compound  symmetry  method  remark  second-order elastic constant C44 [GPa]  Voigt-Reuss-Hill Poisson ratio ν_VRH  speed of sound (longitudinal, polycrystalline) [km s⁻¹]  polycrystalline transverse sound velocity [km s⁻¹]  Debye temperature from elastic constants [K]
Ba1 Ga2 Ir1 Pt1  No. 119  MACE-MPA-0 (machine-learned potential)  -  40.85  0.323  3.193  1.634  196.2
B6 Bi3 P1 Sb2  No. 156  r2SCAN meta-GGA  -  72.26  0.179  5.247  3.281  408.5
CsRb2TcO4  I-42m  DFT (PBEsol)  -  8.04  0.347  3.093  1.498  180.7
Cr1 Cu3  No. 139  SevenNet-l3i5 (machine-learned potential)  not the ground state  55.97  0.370  4.650  2.114  305.9